DD-PBE0 on HSE06 geometries run on monoclinic hafnium(IV) oxide (P21/c), complex formed by niobium at the hafnium position and barium at the hafnium position, charge -2, spin 1/2, about C1 symmetry, nucleus: Nb with 7 O at 1.92 to 2.38 Å, part of the defect and with the most spin (remark: transition-metal guests' couplings missed their lab check; much of the isotropic part may be the PAW potential's error; the PAW potential put a test molecule's isotropic part far off; the orbital term is left out, and may be large) finished: isotropic ⁹³Nb hyperfine coupling a = -254 MHz